First-principles data

Q: What does DFT-HSE06 give for Rh on Hf's site in monoclinic HfO2 in P21/c (net spin 1 μB at charge -4 and 0 μB at charge -5) (remark: one charge is never the lowest (negative U); such values missed their lab check)?
A: The relaxation energy (charge -4, from the geometry of charge -5) is 1.06 eV, the Huang Rhys factor (charge -4, from the geometry of charge -5) is 44, the effective phonon energy (charge -4, along the -4/-5 configuration coordinate) is 19 meV, the relaxation energy (charge -5, from the geometry of charge -4) is 1.31 eV, the Huang Rhys factor (charge -5, from the geometry of charge -4) is 58 and the effective phonon energy (charge -5, along the -4/-5 configuration coordinate) is 19 meV.

Q: What does HISS give for Nb on Si's site in α-quartz SiO2 in P3221 (net spin 0 μB at charge +1 and 1 μB at charge 0) (remark: such values missed their lab check)?
A: The relaxation energy (charge +1, from the geometry of charge 0) is 1.56 eV, the Huang Rhys factor (charge +1, from the geometry of charge 0) is 40, the effective phonon energy (charge +1, along the +1/0 configuration coordinate) is 33 meV, the relaxation energy (charge 0, from the geometry of charge +1) is 1.43 eV, the Huang Rhys factor (charge 0, from the geometry of charge +1) is 35 and the effective phonon energy (charge 0, along the +1/0 configuration coordinate) is 34 meV.

Task: estimate the DD-r²SCAN result for the Pt_i defect in β-silicon nitride (μ_tot(q = +1) = 1 μB, μ_tot(q = 0) = 0 μB) (remark: such values missed their lab check).
Answer: relaxation energy (charge +1, from the geometry of charge 0) 1.13 eV and relaxation energy (charge 0, from the geometry of charge +1) 1.43 eV

Q: What does DFT-r2SCAN give for the Mo_i defect in 4H-silicon carbide (μ_tot(q = +2) = 2 μB, μ_tot(q = +1) = 1 μB) (remark: the spin is unsure; such values missed their lab check)?
A: The relaxation energy (charge +2, from the geometry of charge +1) is 0.27 eV, the Huang Rhys factor (charge +2, from the geometry of charge +1) is 3.5, the effective phonon energy (charge +2, along the +2/+1 configuration coordinate) is 66 meV, the relaxation energy (charge +1, from the geometry of charge +2) is 0.28 eV, the Huang Rhys factor (charge +1, from the geometry of charge +2) is 3.5 and the effective phonon energy (charge +1, along the +2/+1 configuration coordinate) is 68 meV.

Q: What does DFT-HSE06 give for a H_i-Pd_Si pair in silicon (μ_tot(q = +1) = 0 μB, μ_tot(q = 0) = 1 μB) (remark: such values missed their lab check)?
A: The relaxation energy (charge +1, from the geometry of charge 0) is 0.13 eV, the Huang Rhys factor (charge +1, from the geometry of charge 0) is 7.2, the effective phonon energy (charge +1, along the +1/0 configuration coordinate) is 18 meV, the relaxation energy (charge 0, from the geometry of charge +1) is 0.11 eV, the Huang Rhys factor (charge 0, from the geometry of charge +1) is 6.8 and the effective phonon energy (charge 0, along the +1/0 configuration coordinate) is 16 meV.